Computed values

reaction Ru(EtCp)* → Ru* + (EtCp)* on Ru(10-15) by rev-vdW-DF2 (remark: this method puts whole depositions too far uphill) -> reaction energy with each species adsorbed separately 0.40 eV
amorphous Al2O3 with 7.2 OH per nm², reaction BuNH2 → C4H10N* + H* (by N-H scission; BuNH2 = butylamine), 1.11 nm² cell by rev-vdW-DF2//r2SCAN+rVV10 (remark: not checked against measurements; one patch of a glass that a learned potential made; the slab has a lower form) -> E(adsorbed products) − E(separated reactants) -0.31 eV
the reaction ScCl3* + Al* → ScCl2* + AlCl* on Al/Sc-terminated Al3Sc(111) by optB88-vdW//rev-vdW-DF2 (remark: this method puts whole depositions too far uphill) -> reaction energy with each species adsorbed separately 0.78 eV
bare TiSi2 (C54) (001), reaction MoCl5 → MoCl4* + Cl* at a full inhibitor layer of acetylacetone (enol) (bound by Hacac → C5H7O2* + H*; 2.6 per nm²), less one molecule per cell,, 1.57 nm² cell by r2SCAN+rVV10 (remark: not checked against measurements; other bonds change too; the inhibitors move aside, over an unknown barrier; the slab has a lower form) -> E(adsorbed products) − E(separated reactants) -6.01 eV